Computed values

Hg2Zn2S3O12 in #15
functional: r2SCAN+rVV10
magnetization M: 0.00 μ_B/atom

InB5O10H2 in #5
functional: r2SCAN, of the electrons alone, at long wavelengths
optical refractive index: 1.724
birefringence Δn: 0.053

Ti3LaBaRbO9 in #8
functional: at 0 K, r2SCAN
max. clamped EO coefficient rij: 43.02 pm/V
maximum clamped EO figure of merit n³r/εr (εr in the field direction): 8.14 pm/V
clamped n³r along the optimal direction: 534.1 pm/V

SnCuY in #186
functional: DFT (r2SCAN)
formation energy: -0.67 eV atom⁻¹

PrPdSb in P63mc
functional: DFT (r2SCAN)
volume per atom: 24.7 Å³ per atom

SrB2H6 in R-3
functional: DFT (r2SCAN)
magnetization M: 0.00 μ_B/atom

Cs2PtCl3F3 in R3m
functional: r2SCAN+rVV10
computed band gap: 2.69 eV

TiTe in #194
functional: r2SCAN+rVV10, for the best-conducting or the mean polarisation
lowest plasmon energy (best-conducting or mean polarization): 17.97 eV

Sn2ZnSrO6 in #146
functional: hybrid DFT (HSE06)
magnetization M: 0.00 μ_B/atom

Sc2Te2ICl in #11
functional: r2SCAN+D4
computed smallest direct gap: 1.19 eV

LaPS in Pnma
functional: DFT (r2SCAN)
volume per atom: 23.4 Å³ per atom

La2Si2O7 in #12
functional: DFT (r2SCAN)
remark: the crystal is unstable
energy released on reaction with ice: 0.07 eV per molecule